formula	symmetry	system	method	remark	result
CO adsorbed on Si-terminated MnP-type RhSi(011) (axes b < a < c) precovered with 6.3 Cl per nm²	-	1.58 nm² cell	optB88-vdW//rev-vdW-DF2	the same calculation in rev-vdW-DF2 missed its lab check on clean surfaces	binding energy to the surface (negative if bound) -1.45 eV; E_ads − E_ads(clean surface), positive if weaker -0.22 eV
gaseous PtCl2(tmeda)⁺	-	doublet, cation of: dichloro(tetramethylethylenediamine)platinum	ωB97X-D3(BJ)	-	distance from central Pt to ligand Cl 2.215 Å; distance from central Pt to ligand N 2.107 Å; Cl–Pt–Cl angle 96 degrees; smallest Cl–Pt–N bond angle 91 degrees; maximum Cl-Pt-N angle 168 degrees; N–Pt–N angle 85 degrees
2H-tungsten disulfide	-	Mo–H complex (Mo_W–Hᵢ), 2H polytype, at the measured lattice, charge +1, atom: Mo with 6 S at 2.40 Å, part of the defect	PBEsol ΔSCF on r2SCAN geometries	such values missed their lab check, which had only other elements	Mo 3d core-level shift with respect to Mo_W in the 0 charge state 0.41 eV
zinc-blende GaP	F-43m	Pd on Ga's site, in its lowest form at each charge	r2SCAN	the spin is unsure; not checked against measurements	ε(-/2-) − Ev 1.20 eV; d(ET − EV)/dp, -1/-2 level 4 meV/GPa; pressure derivative of the (-1/-2) level depth below the conduction-band minimum -23 meV/GPa
Ni3Si	Pm-3m	Ge migration by the vacancy mechanism, starting from Ge on Ni's site and a vacancy of Ni, whose lowest pair has Ge moved to Si's site	r2SCAN	not checked against measurements; an upper bound; activation energies built on it missed their lab check	Em (3D) 1.19 eV; energy of the highest solute–vacancy exchange transition state above the lowest-energy solute–vacancy pair 0.98 eV
Al3Zr	I4/mmm	randomly placed Cl atoms on Zr sites, D023 structure, 5.8 per 100 lattice sites, or 23% of the Zr sites	PBEsol	many defects may have changed form on relaxing	theoretical density 3.79 g/cm³; volumetric strain with respect to the ideal crystal with an equal number of sites (error bar of at least 0.5 percentage points) 2.2 %
alpha-quartz SiO2	P3221	Ga on Si's site next to Zr on Si's site, net spin 2 μB at charge +1 and 1 μB at charge 0, in a metastable form at charge 0	HISS	it has rearranged away from the named sites; the same atoms are lower as another defect; such values missed their lab check	relaxation energy in charge state 0, from the equilibrium geometry of charge state +1 2.70 eV
Al substituting for Si at the coincidence interface of tetragonal MoSi2(110) with N-terminated TiN(111)	-	one solute atom per 0.71 nm², matched at 4:9 surface cells, rotated by 0.1°, TiN strained by 0.9% and 0.6%	RPBE	the same calculation in r2SCAN missed its lab check; an idealized interface, with no sites tried inside the TiN; the fracture surfaces are metastable	change in ideal work of separation per segregant atom, Rice-Wang thermodynamic model, segregant on the MoSi₂ fracture surface (negative if embrittling) 0.24 eV
amorphous In-Ga-Zn-O (In:Ga:Zn = 3:1:2)	-	Ga atom (with a share of the trapped electrons; neighbours O at 1.87, 1.88 and 1.91 Å; nearest metal In at 2.73 Å; 2.6 Å from the defect) at interstitial H (charge -1; as a hydroxyl; nearest metals Ga at 2.6 Å, In at 2.7 Å, In at 2.7 Å, Zn at 2.8 Å and Zn at 2.8 Å)	r2SCAN	a learned potential made the glass; metals trap two of the electrons, and in HSE06 such forms are almost never as stable as charge +1; includes a lasting rearrangement of the glass	change in s-orbital occupation in the atomic sphere relative to the same atom in the defect-free structure 0.10
TiSi₂ (titanium disilicide)	Cmcm	Rh diffusion by exchange with a vacancy, on Si's site, paired with a vacancy of Si, axes a < c < b	optB86b-vdW on r2SCAN geometries	the same calculation in r2SCAN missed its lab check	Q at fixed vacancy concentration 1.23 eV
acid–base equilibrium [Co(C₃H₄N₂)₂(H₂O)₄]²⁺ ⇌ H⁺ + [Co(C₃H₄N₂)₂(OH)(H₂O)₃]⁺ in aqueous medium	-	ligand, in any protonation state: pyrazole	PBE0-D3(BJ)/SMD//B3LYP-D4 with no outer waters and a literature proton hydration energy	the same calculation in ωB97M-V/SMD missed its lab check; the method's mean absolute error on like measurements is 4.1 log units	pKa value at 25 °C 11.7
amorphous In-Ga-Zn-O (In:Ga:Zn = 1:1:2)	-	Ga atom (with a share of the trapped electrons; neighbours O at 1.84, 1.90 and 2.03 Å; nearest metal Zn at 2.56 Å; 1.59 Å from the defect) at an O vacancy (charge 0; the missing O was bonded to 2 In, 1 Ga and 1 Zn; nearest metals Ga at 1.6 Å, In at 1.9 Å, Zn at 2.3 Å, In at 2.7 Å and Ga at 3.0 Å)	r2SCAN	a learned potential made the glass; includes a lasting rearrangement of the glass	change in s-orbital occupation in the atomic sphere relative to the same atom in the defect-free structure 0.09